Computed values

Calculations on CoIrRu in I4mm with r2SCAN yield a cell length a of 2.674 Å and a cell length c of 10.84 Å.

Calculations on tantalum at the germanium position in chalcopyrite ZnGeAs2 (25% Ta-doped) with r2SCAN yield a cell length a of 5.689 Å, a cell length c of 11.35 Å, an average distance from the dopant site to its 4 nearest neighbors of 2.474 Å and a relative change in volume per atom of 1.922 %.

Calculations on Ta2VO6 in C2/m with HSE06 yield a cell length a of 9.886 Å, a b lattice parameter of 3.746 Å, a cell length c of 6.830 Å, a density of 7.460 g/cc, a mean nearest-neighbor separation of 1.894 Å and a cell angle beta (conventional cell) of 116.4 deg.

With r2SCAN, we obtain for silver at the zinc position (site 4 of 5) in 15R-ZnS (1/15 substitution) a cell length a of 3.812 Å, a cell length c of 47.15 Å, an average distance from the dopant site to its 4 nearest neighbors of 2.478 Å and a relative change in volume per atom of 0.992 %.

Calculations on silicon at the gallium position (next to 1 P and 3 Sb) in Ga8P3As2Sb3 in P3m1 (1/24 substitution) with r2SCAN yield a cell length a of 4.071 Å, a cell length c of 26.75 Å, an average distance from the dopant site to its 4 nearest neighbors of 2.475 Å and a relative change in volume per atom of 0.038 %.

Calculations on a (110) thin film of ZnPdLa3 (slab thickness of about 10 Å, surface indexed in the ordered cell) with PBEsol yield a cell length a of 5.717 Å, a b lattice parameter of 9.031 Å, a mean nearest-neighbor separation of 2.843 Å and an out-of-plane distance between the outermost atoms of 8.840 Å.

With r2SCAN, we obtain for Zn substituting for Co in NbCoB2 in Pnma (1 in 8) a cell length a of 5.976 Å, a b lattice parameter of 3.135 Å, a cell length c of 8.174 Å, an average distance from the dopant site to its 5 nearest neighbors of 2.153 Å and a relative change in volume per atom of 0.933 %.

With r2SCAN, we obtain for BiTeO4 in Cc a cell length a of 12.84 Å, a b lattice parameter of 5.611 Å and a cell length c of 10.29 Å.

With r2SCAN, we obtain for C substituting for S in SnS2 in I41/amd (1 in 16) a cell length a of 7.370 Å, a cell length c of 10.42 Å, an average distance from the dopant site to its 3 nearest neighbors of 2.233 Å and a relative change in volume per atom of -0.448 %.

With r2SCAN+rVV10, we obtain for antimony at the selenium position (next to 1 Li and 3 Zn) in ZnTlLiSe2 in P3m1 (1/12 substitution) a cell length a of 4.180 Å, a cell length c of 7.786 Å, an average distance from the dopant site to its 4 nearest neighbors of 2.686 Å and a relative change in volume per atom of 0.476 %.

With r2SCAN, we obtain for rhenium at the titanium position in L21 AlCo2Ti (1/8 substitution) a cell length a of 5.808 Å, an average distance from the dopant site to its 8 nearest neighbors of 2.498 Å and a relative change in volume per atom of 0.478 %.

Calculations on Fe substituting for Ti in 1T-TiS2 in P-3m1 (1 in 9) with r2SCAN+rVV10 yield a cell length a of 3.402 Å, a cell length c of 5.726 Å, an average distance from the dopant site to its 6 nearest neighbors of 2.398 Å and a relative change in volume per atom of -0.737 %.

With r2SCAN, we obtain for Mn2Ge in I4/mmm a cell length a of 3.748 Å, a cell length c of 13.07 Å, a density of 6.604 g/cc, a mean nearest-neighbor separation of 2.561 Å and a minimum nearest-neighbour distance of 2.556 Å.

Calculations on MnCr2V in F-43m with r2SCAN (remark: doubtful) yield a cell length a of 5.944 Å.

With r2SCAN, we obtain for W3Ta2 in R-3m a cell length a of 4.526 Å, a cell length c of 14.05 Å, a density of 18.25 g/cc, a mean nearest-neighbor separation of 2.750 Å and a minimum nearest-neighbour distance of 2.738 Å.

Calculations on tantalum at the hafnium position (site 2 of 3) in Hf3S4Te2 in P3m1 (1/12 substitution) with r2SCAN+D3(BJ) yield a cell length a of 3.708 Å, a cell length c of 18.65 Å, an average distance from the dopant site to its 6 nearest neighbors of 2.510 Å and a relative change in volume per atom of -1.325 %.

With PBEsol, we obtain for manganese at the ruthenium position (site 3 of 3) in Al7RhRu6 in P4/mmm (16.7% Mn-doped) a cell length a of 2.969 Å, a cell length c of 20.84 Å, an average distance from the dopant site to its 8 nearest neighbors of 2.591 Å and a relative change in volume per atom of -0.376 %.

With r2SCAN, we obtain for zinc at the lithium position (site 1 of 2) in Li4RbCsAs2 in Pmm2 (1/16 substitution) a cell length a of 4.441 Å, a b lattice parameter of 7.077 Å, a cell length c of 6.762 Å, an average distance from the dopant site to its 6 nearest neighbors of 2.588 Å and a relative change in volume per atom of 2.153 %.

With HSE06, we obtain for fluorine at the oxygen position (next to 1 B and 1 P) in stillwellite-type BaBPO5 (1/15 substitution) a cell length a of 7.190 Å, a cell length c of 7.068 Å, an average distance from the dopant site to its 2 nearest neighbors of 1.990 Å and a relative change in volume per atom of 2.220 %.

Calculations on arsenic at the niobium position in β-Nb2C (1/18 substitution) with r2SCAN yield a cell length a of 5.452 Å, a cell length c of 4.947 Å, an average distance from the dopant site to its 3 nearest neighbors of 2.447 Å and a relative change in volume per atom of 0.380 %.

With r2SCAN, we obtain for Mo2W3Ta2 in C2/m a cell length a of 9.585 Å, a b lattice parameter of 4.512 Å, a cell length c of 5.311 Å and a cell angle beta (conventional cell) of 96.04 deg.

Calculations on Ti2SnPtSe8 in C2/m with HSE06+D3 yield a cell length a of 14.19 Å, a b lattice parameter of 3.640 Å, a cell length c of 12.34 Å, a density of 6.216 g/cc, a mean nearest-neighbor separation of 2.548 Å and a cell angle beta (conventional cell) of 119.1 deg.

Calculations on fluorine at the oxygen position (site 1 of 2) in TaInMn2O6 in R3 (1/24 substitution) with r2SCAN yield a cell length a of 5.381 Å, a cell length c of 14.33 Å, an average distance from the dopant site to its 4 nearest neighbors of 2.317 Å and a relative change in volume per atom of 1.635 %.

With r2SCAN, we obtain for HfAg2Cs2Se4 in C222 a cell length a of 6.337 Å, a b lattice parameter of 14.49 Å and a cell length c of 6.318 Å.

Calculations on tin at the niobium position in IrMoNbZr in F-43m (12.5% Sn-doped) with r2SCAN yield a cell length a of 6.495 Å, an average distance from the dopant site to its 8 nearest neighbors of 2.859 Å and a relative change in volume per atom of 0.438 %.

Calculations on cobalt at the ruthenium position in L12 Ru3Nb (8.33% Co-doped) with r2SCAN yield a cell length a of 3.853 Å, an average distance from the dopant site to its 12 nearest neighbors of 2.698 Å and a relative change in volume per atom of -1.452 %.

Calculations on Tl2Cu2GeTe4 in Fmm2 with HSE06 yield a cell length a of 11.73 Å, a b lattice parameter of 12.29 Å, a cell length c of 7.100 Å, a density of 7.259 g/cc, a mean nearest-neighbor separation of 2.800 Å and a minimum nearest-neighbour distance of 2.586 Å.

Calculations on antimony at the platinum position in CsHPtF6 in C2 (1/4 substitution) with r2SCAN yield a cell length a of 8.021 Å and an average distance from the dopant site to its 6 nearest neighbors of 1.898 Å.

With r2SCAN, we obtain for Ti6CN5 in P-3m1 a cell length a of 3.004 Å and a cell length c of 14.72 Å.

Calculations on Au substituting for Rh in VRh3 in Pm-3m (1 in 24) with r2SCAN yield a cell length a of 3.784 Å, an average distance from the dopant site to its 12 nearest neighbors of 2.721 Å and a relative change in volume per atom of 0.798 %.

Calculations on aluminum at the germanium position (site 2 of 2) in La5Ge2Te in Fmmm (1/8 substitution) with r2SCAN yield a cell length a of 11.99 Å, a b lattice parameter of 11.78 Å, a cell length c of 13.93 Å, an average distance from the dopant site to its 9 nearest neighbors of 3.212 Å and a relative change in volume per atom of 0.194 %.

With r2SCAN, we obtain for SnPbSSe in Cm a cell length a of 7.433 Å, a b lattice parameter of 12.70 Å and a cell length c of 7.385 Å.